r2SCAN meta-GGA predicts that the (311) face of cubic CaLaNi4 (F-43m, no. 216) (nonmagnetic calculation) has a surface energy of 1.22 J/m2.
r2SCAN meta-GGA gives tetragonal F2La2S3Sr (P4/nmm, no. 129) a volume of 21.2 Å³/atom.
r2SCAN meta-GGA predicts that the (112) face of tetragonal GeIrLaSbZn (P4/nmm, no. 129) has a surface energy of 0.90 J/m2.
TASK gives tetragonal F4MgNa2 (I4/mmm, no. 139) a computed excess of the least direct gap over the band gap in TASK of 0.16 eV.